Formula, Symmetry, Case, Functional, Remark, Result
MoSi2, I4/mmm, Al migration by the interstitial mechanism, optB86b-vdW on r²SCAN geometries, not checked against measurements; may not be converged with the cell's size, "formation energy of the highest transition state for Al migration, referenced to bulk Al 5.70 eV"
TiB2, P6/mmm, Al migration by the interstitial mechanism, r2SCAN meta-GGA, not checked against measurements; may not be converged with the cell's size, "formation energy of the highest transition state for Al migration, referenced to bulk Al 12.01 eV"
Ta, P42/mnm, Si migration by the interstitial mechanism, PBEsol on r²SCAN geometries, not checked against measurements, "formation energy of the highest transition state for Si migration, referenced to bulk Si 2.24 eV"
WSi2 (tungsten disilicide), I4/mmm, migration of the Co interstitial, optB86b-vdW on r²SCAN geometries, not checked against measurements; may not be converged with the cell's size, "formation energy of the highest transition state for Co migration, referenced to bulk Co 5.57 eV"
Ti (titanium), P63/mmc, migration of the Ag interstitial, r2SCAN meta-GGA, not checked against measurements, "formation energy of the highest transition state for Ag migration, referenced to bulk Ag 3.40 eV; energy of the true interstitial relative to the lowest-energy configuration, in which it occupies a host site 0.43 eV"